## NaAs (P212121)
r2SCAN+rVV10 results
calculated EP at the smallest direct gap: 1.05 eV
calculated absorption onset relative to the band gap: 0.10 eV

## Cs3H(SH)2 (C2/m), gap: HSE06, wavelength: 589, thickness: 500
r2SCAN+rVV10 results
calculated EP at the smallest direct gap: 1.57 eV

## anosovite-type Ta3N5
r2SCAN results
calculated EP at the smallest direct gap: 2.20 eV

## Ba2SbCl (R-3m, rhombohedral)
r2SCAN+rVV10 results
calculated EP at the smallest direct gap: 0.68 eV

## NaAg2HS2 (P3m1, trigonal)
r2SCAN results
calculated EP at the smallest direct gap: 2.62 eV
calculated absorption onset relative to the band gap: 0.05 eV

## Sn3GeTeS3 (Pmn21, orthorhombic)
r2SCAN results
calculated EP at the smallest direct gap: 2.01 eV

## KCuS (Pnma, orthorhombic)
r2SCAN+rVV10 results
calculated EP at the smallest direct gap: 2.34 eV

## SnWO4 (I41/a, tetragonal)
r2SCAN results
calculated EP at the smallest direct gap: 2.64 eV

## tetragonal AgGaS2
r2SCAN+rVV10 results
calculated EP at the smallest direct gap: 2.15 eV

## Si2SBr2 (Cmcm, orthorhombic)
r2SCAN+rVV10 results
calculated EP at the smallest direct gap: 0.68 eV

## SnAsBr (P3m1)
r2SCAN+rVV10 results
calculated EP at the smallest direct gap: 7.97 eV
calculated absorption onset relative to the band gap: 0.03 eV

## K4CaZnTe4 (I222, orthorhombic)
r2SCAN results
calculated EP at the smallest direct gap: 4.77 eV

## Sb2TeSe2 (R3m, rhombohedral)
r2SCAN results
calculated EP at the smallest direct gap: 1.90 eV
calculated absorption onset relative to the band gap: 0.04 eV

## Na2SnI4 (Cmcm)
r2SCAN+rVV10 results
calculated EP at the smallest direct gap: 3.46 eV

## RbCuO (I4/mmm, tetragonal)
r2SCAN results
calculated EP at the smallest direct gap: 0.00 eV

## Li3As (P63/mmc)
r2SCAN results
calculated EP at the smallest direct gap: 4.38 eV
calculated absorption onset relative to the band gap: 1.43 eV

## Na2Ba2UO2S4 (P-1, triclinic)
r2SCAN results
calculated EP at the smallest direct gap: 0.00 eV

## K4HgP2 (R-3m, rhombohedral)
r2SCAN+rVV10 results
calculated EP at the smallest direct gap: 0.00 eV

## Li3LuF6 (R3), gap: HSE06, wavelength: 589, thickness: 500
r2SCAN+rVV10 results
calculated EP at the smallest direct gap: 0.29 eV

## TeSe2 (C2), gap: own, wavelength: 589, thickness: 500
r2SCAN results
calculated EP at the smallest direct gap: 2.11 eV

## KSiBO4 (Pna21, orthorhombic), gap: HSE06, wavelength: 589, thickness: 500
r2SCAN results
calculated EP at the smallest direct gap: 0.00 eV

## BaHgO2 (R-3m, rhombohedral)
r2SCAN results
calculated EP at the smallest direct gap: 0.00 eV

## Ba2Zn2As2O (P-6m2, hexagonal)
r2SCAN results
calculated EP at the smallest direct gap: 0.72 eV
calculated absorption onset relative to the band gap: 0.35 eV

## NaZn3GaO5 (P1), gap: HSE06, wavelength: 589, thickness: 500
r2SCAN results
calculated EP at the smallest direct gap: 1.64 eV